1. ZnNi3O4 in Pm-3m: hybrid DFT (HSE06) (remark: not the ground state) magnetization M 0.75 μB per atom
2. Co1 Rh1 in #187, (112̄0) face, 6.5 Å thick film: DFT (PBEsol) magnetization M 1.31 μB per atom
3. Mn1 Mo1 in #65, (010) face, 6.4 Å thick film: DFT (PBEsol) (remark: doubtful) magnetization M 0.59 μB per atom
4. 1T-VTe2 in P-3m1, sheet, 3 layers: r2SCAN+rVV10 magnetization M 0.44 μB per atom